| formula | symmetry | case | theory | result |
|---|---|---|---|---|
| SnSbO4 | Cmmm | at 300 K | r2SCAN meta-GGA | a-axis lattice thermal conductivity of a single 100 nm grain 4.5 W/mK; lattice thermal conductivity along the b axis within a single 100 nm grain 5.0 W/mK; intragrain lattice thermal conductivity along c for a grain size of 100 nm 6.7 W/mK |
| AuNi2Si4 | R-3m, no. 166 | - | r2SCAN meta-GGA | absolute value of the nuclear quadrupole coupling constant of gold 384 MHz; highest NQR transition frequency for Au 192 MHz |
| AlCuLa2S5 | Cmc2_1, no. 36 | p-type transport | r²SCAN+SOC | (PF/τ)_max (300 K, abs(S) ≥ 100 μV/K) 5.0 ×10¹⁰ W/(m K² s) |
| ordered CrMnFeGe0.5Si0.5 | P-4m2, no. 115 | - | r²SCAN+SOC | magnetocrystalline anisotropy energy per unit volume 0.50 MJ/m³; magneto-crystalline anisotropy energy E_MCA 0.054 meV per magnetic atom; magnetic anisotropy field HK 2.1 T; magnetic hardness parameter 1.31; theoretical (BH)_max 73 kJ/m³ |